AsIn8N4P2Sb [Cm]
functional: DFT (r2SCAN)
lattice constant a: 26.45 Å
lattice constant b: 3.862 Å
lattice constant c: 6.750 Å
density: 5.963 g/cm³
mean distance to the nearest neighbour: 2.323 Å
β of the conventional cell: 95.08 °